crystal  space group  case  theory  remark  result  observed
Ba2MgRuO6  Fm-3m  Sn substituting for Mg, 1 in 4  DFT-r2SCAN  not the ground state  density of states within about 0.4 eV of the Fermi energy 0.247 states/eV per atom; spin polarization near EF 97.56 %; M_tot per cell 10 μ_B; maximum atom-resolved spin moment 1.434 μ_B  -
Ca2Ir2GaSi  P4mm, tetragonal  neutral O in an interstitial position (O_i), 24-atom cell  DFT-HSE06  -  density of states within about 0.4 eV of the Fermi energy 0.314 states/eV per atom  -
pyrite-type SnO2  Pa-3  Si substituting for O, 3.12% Si  DFT-HSE06  -  calculated largest gap near EF 1.609 eV; calculated energy gap between occupied and unoccupied states 1.038 eV  undoped SnO2 (rutile, P42/mnm): band gap 3.59 eV
AuCoS2  P2/c, monoclinic  -  DFT-PBEsol  -  bulk modulus B0 128 GPa  -
Pt2B  P63/mmc, hexagonal  Na substitutional on Pt (Na_Pt), 1 in 16  DFT-r2SCAN  -  density of states within about 0.4 eV of the Fermi energy 0.415 states/eV per atom  -
(10-10) Sc2Ir3Ga surface  P-3m1, trigonal  3.8 Å film  DFT-r2SCAN  doubtful  density of states within about 0.2 eV of the Fermi energy 0.332 states/eV per atom  -
(001) PtCu4 surface  I4/m, tetragonal  5.5 Å film  DFT-HSE06  -  calculated energy band gap 0.0 eV  -
(11-20) InBP2 surface  R3m, rhombohedral  7.3 Å film  DFT-r2SCAN  -  E_vac − E_VBM 5.3 eV  -